r2SCAN gives Mg2HgTe3 (P31) a calculated density of 5.10 g cm⁻³, an E_compound − E_competing phases of 11 meV per atom and a cohesion energy of 2.55 eV atom⁻¹. r²SCAN+rVV10 gives Bi2SeS2 (R3m, No. 160) a calculated density of 6.88 g cm⁻³, an E_compound − E_competing phases of 17 meV per atom and a cohesion energy of 3.22 eV atom⁻¹. r²SCAN+rVV10 predicts that CrO2 (I4/m, No. 87) has a calculated density of 4.06 g cm⁻³, an E_compound − E_competing phases of 111 meV per atom, a cohesion energy of 5.28 eV atom⁻¹ and a density of states at the Fermi level of 0.31 per eV per atom. In experiments on CrO2 (P42/mnm), the density is 4.9 g/cm³ and the cohesive energy is 5.16 eV per atom. r2SCAN gives Mn2Co (P-3m1, No. 164) a calculated density of 7.50 g cm⁻³, an E_compound − E_competing phases of 177 meV per atom, a cohesion energy of 3.78 eV atom⁻¹ and a density of states at the Fermi level of 0.67 per eV per atom. r²SCAN+rVV10 predicts that GeNbCl5F3 (P-1) has a calculated density of 2.84 g cm⁻³, an E_compound − E_competing phases of 88 meV per atom and a cohesion energy of 3.92 eV atom⁻¹. r2SCAN gives BePdSe2 (P4_2/mmc, No. 131) a calculated density of 5.84 g cm⁻³, an E_compound − E_competing phases of 37 meV per atom and a cohesion energy of 3.87 eV atom⁻¹. r²SCAN+rVV10 gives Li2Zr2N3 (R-3m, No. 166) a calculated density of 5.34 g cm⁻³, an E_compound − E_competing phases of 16 meV per atom, a cohesion energy of 5.76 eV atom⁻¹ and a density of states at the Fermi level of 0.17 per eV per atom. r2SCAN gives HfTaC2 (P4/mmm, No. 123) a calculated density of 13.59 g cm⁻³, an E_compound − E_competing phases of 27 meV per atom, a cohesion energy of 8.29 eV atom⁻¹ and a density of states at the Fermi level of 0.26 per eV per atom. In the lab, Ta0.5Hf0.5C (alloy, rock salt, Fm-3m) shows a density of 13.6 g/cm³ (X-ray diffraction). r2SCAN gives Ti5ON4 (C2/m, No. 12) a calculated density of 5.41 g cm⁻³, an E_compound − E_competing phases of 10 meV per atom, a cohesion energy of 6.65 eV atom⁻¹ and a density of states at the Fermi level of 0.44 per eV per atom. r2SCAN gives Pd4Be7Si (P-3m1, No. 164) a calculated density of 6.91 g cm⁻³, an E_compound − E_competing phases of 44 meV per atom, a cohesion energy of 4.37 eV atom⁻¹ and a density of states at the Fermi level of 0.27 per eV per atom. r2SCAN gives zircon-type HfSiO4 a calculated density of 6.97 g cm⁻³, an E_compound − E_competing phases of -41 meV per atom and a cohesion energy of 7.19 eV atom⁻¹. Measurements on it find a density of 6.97 g/cm³ (zircon type (hafnon), synthetic). r2SCAN gives Cs3InSb2 (C2/m) a calculated density of 4.04 g cm⁻³, an E_compound − E_competing phases of 25 meV per atom and a cohesion energy of 2.17 eV atom⁻¹.